Simulation summary

SnIrO4 [Cmmm, No. 65] was studied in r2SCAN, where its C44 equals 85.2 GPa, its C55 equals 69.6 GPa and its C66 equals 30.5 GPa. Within r2SCAN, La3CoWO6S3 [P63/m, No. 176] is found to have a C11 of 201 GPa, a C12 of 81.0 GPa, a C13 of 65.0 GPa, a C33 of 210 GPa and a C44 of 49.9 GPa. Within r2SCAN, Ni3Sb2Te2 [Cm, No. 8] is found to have a C11 of 131 GPa, a C12 of 50.7 GPa, a C13 of 48.0 GPa, a C22 of 165 GPa, a C23 of 64.7 GPa and a C33 of 136 GPa. BaSrBi4 [Pm, No. 6] was studied in r2SCAN+rVV10, where its C44 equals 20.1 GPa, its C55 equals 16.9 GPa, its C66 equals 27.9 GPa, its C15 equals -2.1 GPa, its C25 equals -1.5 GPa and its C35 equals 0.1 GPa. AgPd(IO3)3 [P-1, No. 2] was studied in r2SCAN, where its C24 equals 4.7 GPa, its C25 equals -0.6 GPa, its C26 equals 1.3 GPa, its C34 equals -7.7 GPa, its C35 equals -3.1 GPa and its C36 equals -4.9 GPa. Within r2SCAN, Ba2La4CuPtO10 [Cmmm, No. 65] is found to have a C44 of 35.4 GPa, a C55 of 54.8 GPa and a C66 of 46.3 GPa. Sr4HfN4 [P-1, No. 2] was studied in r2SCAN, where its C11 equals 136 GPa, its C12 equals 47.0 GPa, its C13 equals 60.1 GPa, its C22 equals 146 GPa, its C23 equals 44.8 GPa and its C33 equals 117 GPa. Within r2SCAN, Li2W2O7 [P-1, No. 2] is found to have a C44 of 32.8 GPa, a C55 of 39.1 GPa, a C66 of 26.1 GPa, a C14 of -0.3 GPa, a C15 of 6.8 GPa and a C16 of -3.5 GPa. Within r2SCAN, BaYCo4P4 [P4/mmm, No. 123] is found to have a C11 of 231 GPa, a C12 of 29.8 GPa, a C13 of 71.9 GPa, a C33 of 144 GPa, a C44 of 70.6 GPa and a C66 of 80.8 GPa. Within r2SCAN, tetragonal LaC2 is found to have a C11 of 137 GPa, a C12 of 84.5 GPa, a C13 of 25.3 GPa, a C33 of 356 GPa, a C44 of 15.3 GPa and a C66 of 60.7 GPa. Within r2SCAN, Hf4Ga3 [P6/mmm, No. 191] is found to have a C11 of 272 GPa, a C12 of 56.1 GPa, a C13 of 59.6 GPa, a C33 of 241 GPa and a C44 of 92.8 GPa. Within r2SCAN, Ag2Au4In3 [C2/m] is found to have a C44 of 25.1 GPa, a C55 of 24.0 GPa, a C66 of 33.1 GPa, a C15 of -19.8 GPa, a C25 of -4.0 GPa and a C35 of 2.6 GPa. Within r2SCAN, Zr3NiIr2Zn2In [Amm2, No. 38] is found to have a C44 of 53.3 GPa, a C55 of 76.2 GPa and a C66 of 88.5 GPa. Mn2FeV3(PO4)6 [P1] was studied in r2SCAN+U, where its C11 equals 208 GPa, its C12 equals 110 GPa, its C13 equals 104 GPa, its C22 equals 222 GPa, its C23 equals 110 GPa and its C33 equals 231 GPa. Rh4IrAl5 [P4/mmm, No. 123] was studied in r2SCAN, where its C11 equals 369 GPa, its C12 equals 148 GPa, its C13 equals 150 GPa, its C33 equals 367 GPa, its C44 equals 126 GPa and its C66 equals 127 GPa. BaSbF7 [P-1, No. 2] was studied in r2SCAN, where its C45 equals 0.2 GPa, its C46 equals 0.6 GPa and its C56 equals 2.6 GPa. Zr2NbSe6 [C2/m, No. 12] was studied in r2SCAN+rVV10, where its C44 equals 29.1 GPa, its C55 equals 32.7 GPa, its C66 equals 22.0 GPa, its C15 equals 13.0 GPa, its C25 equals 6.9 GPa and its C35 equals 26.0 GPa. CaNb2O3(PO4)2 [C2/c, No. 15] was studied in r2SCAN, where its C44 equals 40.6 GPa, its C55 equals 54.9 GPa, its C66 equals 49.1 GPa, its C15 equals -10.4 GPa, its C25 equals -15.1 GPa and its C35 equals -6.8 GPa. NbFe4Rh [F-43m, No. 216] was studied in r2SCAN, where its C11 equals 279 GPa, its C12 equals 143 GPa and its C44 equals 102 GPa. Na2ZnSn2S6 [Fdd2, No. 43] was studied in r2SCAN+rVV10, where its C11 equals 59.7 GPa, its C12 equals 16.8 GPa, its C13 equals 23.3 GPa, its C22 equals 47.7 GPa, its C23 equals 16.3 GPa and its C33 equals 39.0 GPa. Within r2SCAN+rVV10, BaYGaS4 [P21/m, No. 11] (remark: elastically unstable) is found to have a C11 of 95.1 GPa, a C12 of 20.4 GPa, a C13 of 28.1 GPa, a C22 of 77.3 GPa, a C23 of 17.6 GPa and a C33 of 108 GPa. Within r2SCAN, ZrPd2Au6 [C2/m, No. 12] is found to have a C46 of -2.3 GPa. CaPd4Al3 [R-3m, No. 166] was studied in r2SCAN, where its C11 equals 198 GPa, its C12 equals 92.6 GPa, its C13 equals 59.6 GPa, its C33 equals 76.8 GPa, its C44 equals 41.7 GPa and its C14 equals -11.8 GPa. Within r2SCAN, FePdPt4P [P4/mmm, No. 123] is found to have a C11 of 317 GPa, a C12 of 213 GPa, a C13 of 168 GPa, a C33 of 339 GPa, a C44 of 66.2 GPa and a C66 of 139 GPa.